Na2Te5 [C2/m] was studied in DFT (PBEsol), where its heat of formation equals -0.36 eV atom⁻¹.